Simulation summary

| formula | case | method | remark | built-in voltage (top electron barrier minus bottom, at zero displacement field) [V] |
|---|---|---|---|---|
| shorted Mo(110)/w-Al0.67Sc0.33N(0001)/W(110) stack, listed bottom/film/top | 8 cation planes thick, ordered alloy with zigzag chains of the rarer cation, bcc Mo and bcc W strained to fit the film, abrupt single-domain model | LDA on r2SCAN+rVV10 geometries | not checked against measurements; such voltages were far off in lab checks, mostly with the wrong sign | -0.02 |
| a shorted capacitor of wurtzite Al0.67Sc0.33N (0001) between Ru(0001) electrodes | 8 cation planes thick, ordered alloy with zigzag chains of the rarer cation, hcp Ru strained to fit the film, abrupt single-domain model, with 2/3 N added for each outermost cation at its top interface | TASK on r2SCAN+rVV10 geometries | not checked against measurements; such voltages were far off in lab checks, mostly with the wrong sign | 0.82 |
| a shorted capacitor of polar (Pca21) Hf0.5Zr0.5O2 (001) between W(110) electrodes | 8 cation planes thick, ordered alloy, bcc W strained to fit the film, abrupt single-domain model, polarization counted from cubic fluorite, with Ta in place of all the outermost cations and 1/2 O added for each outermost cation at its top interface | LDA on r2SCAN+rVV10 geometries | not checked against measurements; such voltages were far off in lab checks, mostly with the wrong sign | -0.05 |
| shorted metal-ferroelectric-metal structure of Pca2_1 ZrO2(001) with Ti-terminated TiN(111) as top and bottom electrodes | 8 cation planes thick, rock-salt TiN strained to fit the film, abrupt single-domain model, polarization counted from cubic fluorite, with 1/2 O removed and 1/2 N added for each outermost cation at its top interface | PBEsol on r2SCAN+rVV10 geometries | not checked against measurements; a band edge is near the Fermi level in r2SCAN+rVV10, so carriers may spill into the film; electrons in the film probably pin an interface's barrier; such voltages were far off in lab checks, mostly with the wrong sign | 0.04 |
| shorted metal-ferroelectric-metal structure of Pca2_1 Hf0.5Zr0.5O2(001) with N-terminated TiN(111) as top and bottom electrodes | 8 cation planes thick, ordered alloy, rock-salt TiN strained to fit the film, abrupt single-domain model, polarization counted from cubic fluorite, with 1 O removed for each outermost cation at its top interface | r2SCAN+rVV10 | not checked against measurements; an electrode reconstructed; such voltages were far off in lab checks, mostly with the wrong sign | -1.33 |
| shorted metal-ferroelectric-metal structure of Pca2_1 HfO2(111) with Ru(0001) as top and bottom electrodes | 6 cation planes thick, hcp Ru strained to fit the film, abrupt single-domain model, polarization counted from cubic fluorite, with 1/2 F added for each outermost cation at its top interface | PBEsol on r2SCAN+rVV10 geometries | not checked against measurements; such voltages were far off in lab checks, mostly with the wrong sign | 0.16 |
| polar o-phase (Pca21) Hf0.5Zr0.5O2 (001) layer between two grounded Si-terminated CoSi2 (001) contacts | 8 cation planes thick, ordered alloy, fluorite-type CoSi2 strained to fit the film, abrupt single-domain model, polarization counted from cubic fluorite, with 1/2 N added for each outermost cation at its top interface | LDA on r2SCAN+rVV10 geometries | not checked against measurements; the electrode is strained by up to 5.1%; such voltages were far off in lab checks, mostly with the wrong sign | -0.35 |